[DFT-PBEsol] CoRh2Se2S2 in Imma: V/N = 16.6 A^3/atom
[MS1] ScV2 in I4/mmm (remark: doubtful: it includes the strain energy of another functional's geometry): formation energy = 0.14 eV per atom
[DFT-PBEsol] CuInS2 in R3m, neutral Cu on the In site (CuIn), 28-atom supercell, referenced to the pure elements: formation energy E_f = 0.16 eV
[optB88-vdW] Cd3ZnS3Se in Cm: electron effective mass = 0.11 mₑ